Task: estimate the HSE06 on r2SCAN geometries result for substitutional Fe on the Si site at the 90° Shockley partial dislocation in silicon in Fd-3m (Burgers vector 1/6⟨112⟩, line along ⟨110⟩, glide plane (111), core structure: glide set, with the double-period reconstruction, one defect per 15.4 Å of line) (remark: the same calculation in r2SCAN missed its lab check).
Answer: binding energy to the dislocation (positive if they attract, charge -1) 1.00 eV and binding energy to the dislocation (positive if they attract, charge 0) 1.01 eV

Task: estimate the RPBE on PBEsol geometries result for substitutional Cr solute on the Ru site at the core of a basal-slip ⟨a⟩ edge dislocation in ruthenium metal in P63/mmc (b = 1/3⟨11-20⟩, line direction ⟨1-100⟩, slip plane (0001), one defect per 9.3 Å of dislocation line) (remark: the same calculation in r2SCAN missed its lab check in other metals).
Answer: binding energy to the dislocation (positive if they attract) 0.34 eV

Q: What does HSE06 on r2SCAN geometries give for F interstitial at the c-type screw TD in gallium(III) nitride in P63mc ([0001] Burgers vector, [0001] line, energetically preferred core among those found, defect–defect distance along the line 10.4 Å) (remark: the same calculation in r2SCAN missed its lab check in Si; the core shifts or is rebuilt, so it depends on the defects' spacing)?
A: The binding energy to the dislocation (positive if they attract, Fermi level at mid-gap, charge +1 at the core and -1 in the bulk) is 3.04 eV and the binding energy to the dislocation (positive if they attract, charge -1) is 1.79 eV.

Q: What does HSE06 on r2SCAN geometries give for Ni_Si at the Si core of the basal-plane 90° Shockley partial dislocation in silicon carbide in P63mc (4H polytype, Burgers vector 1/3⟨1-100⟩, line along ⟨11-20⟩, glide plane (0001), core structure: glide set, with the double-period reconstruction, one defect per 12.3 Å of line) (remark: the same calculation in r2SCAN missed its lab check in Si)?
A: The binding energy to the dislocation (positive if they attract, Fermi level 0.6 eV above the valence band) is 3.30 eV and the binding energy to the dislocation (positive if they attract, Fermi level 2.91 eV above the valence band) is 1.31 eV.

Task: estimate the DFT-PBEsol result for Ni_Mo at the 71° mixed 1/2⟨111⟩ dislocation in molybdenum in Im-3m (slip vector 1/2⟨111⟩ on (110), line sense along ⟨111⟩, one defect per 8.1 Å of dislocation length) (remark: the same calculation in r2SCAN missed its lab check in other metals).
Answer: binding energy to the dislocation (positive if they attract) 1.35 eV

Task: estimate the r2SCAN on PBEsol geometries result for Mn_W at the 1/2⟨111⟩ screw dislocation in tungsten in Im-3m (1/2⟨111⟩ dislocation, line along ⟨111⟩, one defect every 8.2 Å along the dislocation) (remark: this method missed its lab check).
Answer: binding energy to the dislocation (positive if they attract) 0.49 eV

Q: What does dielectric-dependent r2SCAN hybrid on r2SCAN geometries give for V_As at the As core of the 90° Shockley partial dislocation in gallium(III) arsenide in F-43m (Burgers vector 1/6⟨112⟩, line along ⟨110⟩, glide plane (111), core structure: glide set, with the double-period reconstruction, one defect per 16.0 Å of line) (remark: the same calculation in r2SCAN missed its lab check in Si; includes the potential of a charged line, which depends on the cell; a neighbour fills the vacancy at the core or in the bulk)?
A: The binding energy to the dislocation (positive if they attract, Fermi level at mid-gap, charge -1 at the core and +1 in the bulk) is 2.44 eV.

Q: What does RPBE on PBEsol geometries give for B on an interstitial site at the 90° (edge) 1/2⟨110⟩ dislocation in iridium in Fm-3m (slip vector 1/2⟨110⟩ on (111), line sense along ⟨112⟩, one defect per 9.4 Å of dislocation length) (remark: the same calculation in r2SCAN missed its lab check in other metals)?
A: The binding energy to the dislocation (positive if they attract) is 1.51 eV.